DFT results

DFT (PBEsol) gives La4PtO8 (space group Cmmm) an average electron effective mass of 0.58 m_0.